First-principles data

r2SCAN+rVV10 run on P2TeO7 in P-1, T = 600 K finished: median free path of the heat carriers = 2.8 nm, median vg of heat-carrying phonons = 2.4 km s⁻¹, thermal-conductivity-weighted median phonon lifetime = 1.3 ps
hybrid DFT (HSE06) run on Al2Mo3O12 in Pbcn finished: electronic dielectric constant = 2.94, n = 1.71, refractive index anisotropy (Δn) = 0.022, sub-bandgap reflectance = 0.069, electronic polarizability = 24.3 Å³ per formula unit